Computed values

LDA gives WTiSi2 (space group No. 31) (-3.6% biaxial strain in the (010) plane) a density of states N(E) averaged over approximately E_F ± 0.2 eV of 0.681 states/eV per atom, an elastic strain energy of 40.64 meV/atom and a mean in-plane stress σ_∥ (positive = tensile) of -12.71 GPa. GGA-PBEsol gives hexagonal close-packed Li a mass per unit volume of 0.570 g/cc, an average nearest-neighbor distance ⟨d_NN⟩ of 3.033 Å, a lattice parameter a of 3.033 Å, a length of lattice vector c of 5.078 Å and an avg. NN distance at the Li site (12 neighbors) of 3.059 Å. In experiments on it, the density is 0.544 g/cm³ (hcp, 78 K, X-ray diffraction) and a = 3.111 Å (β (A3, hcp), below 78 K). PET-MAD-S 1.6 (machine-learned potential) gives CsGeH (space group No. 11) an enthalpy of formation of -0.23 eV per atom. TASK predicts that InS (space group No. 58) has a hole conductivity effective mass (directional harmonic mean) of 0.788 m_e.